Calculations on a surface Si atom (bonded to 3 N, and to O of the adsorbate; 0.3 Å below the adsorbate-free surface's top heavy atom) beside intact adsorbed H2O2 on bare (0001)-oriented β-Si3N4 surface (adsorbate coverage of 0.67 per nm²) with PBEsol ΔSCF on r2SCAN+rVV10 geometries (remark: its lab check passed, but had no case like this; the surface is metastable, as it has a lower form; at best metastable, as a reacted form is lower) yield a binding energy Eb of the silicon 2p3/2 level with respect to the vacuum level of the surface without adsorbates (calibrated to one measured line) of 107.22 eV and a ΔBE(Si 2p3/2) vs. the substrate peak of 0.49 eV. With HSE06 ΔSCF on r2SCAN+rVV10 geometries, we obtain for a surface Si atom (bonded to Si and 2 Ge, and to Ti of the adsorbate; 0.1 Å above the adsorbate-free surface's top heavy atom) beside the adsorbed product of the step Si-H* + Ti(NMe2)4 → Si-Ti(NMe2)3* + HNMe2 on Si0.5Ge0.5(100)-(2×1):H with one H per dimer atom (adsorbate coverage of 0.82 per nm²) (remark: its lab check passed, but had no case like this; one random arrangement of the alloy; the product may have lower forms) a binding energy Eb of the silicon 2p3/2 level with respect to the vacuum level of the surface without adsorbates (calibrated to one measured line) of 103.64 eV and a ΔBE(Si 2p3/2) vs. the substrate peak of -0.36 eV. With r2SCAN ΔSCF on r2SCAN+rVV10 geometries, we obtain for a surface Si atom (bonded to 3 O, and to O of the adsorbate; 1.2 Å below the adsorbate-free surface's top heavy atom) beside adsorbed atomic O on α-quartz SiO2(10-10) with 7.6 vicinal silanols per nm² (adsorbate coverage of 0.76 per nm²) (remark: its lab check passed, but had no case like this; at best metastable, as a reacted form is lower; a bond of the surface opens) a binding energy Eb of the silicon 2p3/2 level with respect to the vacuum level of the surface without adsorbates (calibrated to one measured line) of 108.77 eV, a ΔBE(Si 2p3/2) vs. the substrate peak of -0.01 eV, an initial-state contribution to the Si 2p3/2 core-level shift relative to the substrate peak of -0.12 eV and a final-state contribution to the Si 2p3/2 core-level shift relative to the substrate peak of 0.11 eV.